r2SCAN+SOC predicts that Tl2PBi (No. 122) has a density of electronic states g(E) within roughly 0.2 eV on either side of the Fermi level of 0.120 states/eV per atom. LDA+U gives ScNi2Si2 (No. 139) (at the lattice parameters of EuNi2Si2) a density of electronic states g(E) within roughly 0.4 eV on either side of the Fermi level of 0.689 states/eV per atom.